First-principles data

When a nearest-neighbor V(O)–S(O) pair in monoclinic hafnium dioxide [P21/c] (on the O site with 3 Hf neighbours at a mean 2.08 Å and the O site with 3 Hf neighbours at a mean 2.08 Å, net spin 1 μB at charge +1 and 0 μB at charge 0, in a metastable form at charge 0) is calculated with DD-r²SCAN (remark: the host also self-traps holes; such values missed their lab check), the emission width at 0 K (hole capture at charge 0) is 0.47 eV. We ran HSE06 on a nearest-neighbor Sn(Si)–F(O) pair in quartz (silicon dioxide) [P3221] (net spin 0 μB at charge +1 and 1 μB at charge 0, in a metastable form at charge +1) (remark: it has rearranged away from the named sites; such values missed their lab check) and found that its emission width at 0 K (electron capture at charge +1) is 0.56 eV and its emission width at 0 K (hole capture at charge 0) is 0.55 eV. When Hg on Mg's site in MgO [Fm-3m] (net spin 1 μB at charge +1 and 0 μB at charge 0) is calculated with DD-r²SCAN (remark: such values missed their lab check), the emission width at 0 K (electron capture at charge +1) is 0.73 eV and the emission width at 0 K (hole capture at charge 0) is 0.62 eV. When S on Si's site next to Se on Si's site in diamond cubic Si [Fd-3m] (net spin 1 μB at charge +1 and 0 μB at charge 0) is calculated with HSE06 (remark: depends on the cell's size; such values missed their lab check), the emission width at 0 K (electron capture at charge +1) is 0.04 eV and the emission width at 0 K (hole capture at charge 0) is 0.04 eV. We ran HISS on a nearest-neighbor V(O)–Y(Zr) pair in ordered Hf0.5Zr0.5O2 [Pc] (on the O site with 1 Hf + 2 Zr neighbours at a mean 2.11 Å, net spin 1 μB at charge 0 and 0 μB at charge -1, in a metastable form at charge -1) (remark: the pair isn't bound at some charges; the host also self-traps holes; such values missed their lab check) and found that its emission width at 0 K (hole capture at charge -1) is 0.51 eV. We ran HSE06 on the W(C) defect in cubic diamond (carbon) (net spin 0 μB at charge -2 and 1 μB at charge -3) (remark: an unsure charge correction; such values missed their lab check) and found that its emission width at 0 K (hole capture at charge -3) is 0.11 eV. We ran r²SCAN on technetium incorporated on the gallium sublattice in cubic GaAs (net spin 1 μB at charge +1 and 0 μB at charge 0) (remark: such values missed their lab check) and found that its emission width at 0 K (electron capture at charge +1) is 0.09 eV. When the Ag(i) defect in α-aluminium oxide [R-3c] (net spin 2 μB at charge +3 and 1 μB at charge +2) is calculated with r²SCAN (remark: the same atoms are lower as another defect; such values missed their lab check), the emission width at 0 K (electron capture at charge +3) is 0.68 eV.